Compound & Space group & Case & Functional & Substitution energy [eV] \\
\hline
IrPt2Al3 & Fmmm & Ge substituting for Al (next to 4 Al, 2 Ir and 6 Pt), on 1 of 12 sublattice sites & hybrid DFT (HSE06) & 2.13 \\